First-principles data

1. Cu (copper) in Fm-3m, adsorbed atomic F on the (111) surface, unreconstructed vicinal (557), step type: A (close-packed, square microfacet), terrace width: 12.4 Å, coverage: 1 F/7.6 Å of step: RPBE on rescaled PBEsol geometries (remark: not checked against measurements) step-edge binding energy E<sub>b</sub> (most favourable terrace site to most favourable step site, positive for attraction to the step) 0.40 eV, change in step line energy upon F segregation from the terrace to the step edge -51 meV/Å, dilute-limit Boltzmann estimate of log10(best step site occupancy/best terrace site occupancy) at 25 °C 6.8, dilute-limit Boltzmann estimate of log10(best step site occupancy/best terrace site occupancy) at 200 °C 4.3, dilute-limit Boltzmann estimate of log10(best step site occupancy/best terrace site occupancy) at 400 °C 3.0